First-principles data

crystal & system & functional & remark & equilibrium mole fraction at the temperature corresponding to a vapor pressure of 1 mmHg \\
\hline
gaseous K4(OSiMe3)4 in the saturated vapor over solid K4(OSiMe3)4 & molecular crystal, space group F-43c, Z = 2 in the primitive cell & PBE0-D4//rev-vdW-DF2 & the same calculation in rev-vdW-DF2 missed its lab check on differences between like compounds; melting and decomposition are ignored; this method overstates metal-organics' vapor pressures, on average over tenfold & 1 \\
gaseous Zn2Br4 in the saturated vapor over solid ZnBr2 & framework lattice, s.g. I41/acd, Z = 16 (primitive cell) & PBE0-D4//rev-vdW-DF2 & the same calculation in rev-vdW-DF2 missed its lab check on differences between like compounds; melting and decomposition are ignored & 0.010 \\
gaseous AlC12H33OSi3 in the saturated vapor over solid Al2(C4H11OSi)2(CH2SiMe3)4 (C4H11OSi has SMILES C[Si](C)(C)C[O-], CH2SiMe3 has SMILES C[Si](C)(C)[CH2-]) & molecular crystal, space group P-1, 2 formula units per primitive cell, hypothetical packing copied from the Ga analogue & r2SCAN-D4//rev-vdW-DF2 & the same calculation in rev-vdW-DF2 missed its lab check on differences between like compounds; melting and decomposition are ignored; this method overstates metal-organics' vapor pressures, on average over tenfold & 1.3e-08 \\
gaseous Al2(C8H15N2)2(Et)4 in the saturated vapor over solid Al2(C8H15N2)2(Et)4 (C8H15N2 has SMILES CCC(C)N=C1CCC[N-]1) & molecular crystal, space group P21/c, Z = 2 in the primitive cell & r2SCAN-D4//rev-vdW-DF2 & the same calculation in rev-vdW-DF2 missed its lab check on differences between like compounds; melting and decomposition are ignored; this method overstates metal-organics' vapor pressures, on average over tenfold & 0.0028 \\
gaseous AlC4Cl2H10N in the saturated vapor over solid Al2(NHtBu)2Cl4 & hypothetical molecular crystal isostructural with its gallium counterpart, space group P21/c, 2 formula units per primitive cell & r2SCAN-D4//rev-vdW-DF2 & the same calculation in rev-vdW-DF2 missed its lab check on differences between like compounds; melting and decomposition are ignored; this method overstates metal-organics' vapor pressures, on average over tenfold; a very soft mode may overstate the entropy and pressure & 3.9e-14 \\
gaseous V2F10 in the saturated vapor over solid VF5 & chain structure, space group Pnma, 8 formula units per primitive cell & r2SCAN-D4//rev-vdW-DF2 & the same calculation in rev-vdW-DF2 missed its lab check on differences between like compounds; melting and decomposition are ignored & 0.0029 \\